α-cristobalite SiO2(101) with 4.9 single silanols per nm², band of the O-C stretch of CH3 bonded to O (the 2nd highest in wavenumber of 3 such; one mode per cell) at the reacting site before the step O-Hf(OMe)3* + H2O → O-Hf(OH)(OMe)2* + MeOH (earlier: Hf(OMe)4 monomer binds at O-H and loses OMe as MeOH), 1.6 nm² cell by r2SCAN+rVV10 (remark: not checked against measurements) → integrated IR absorption intensity per cell, polarised along the surface normal 45 km/mol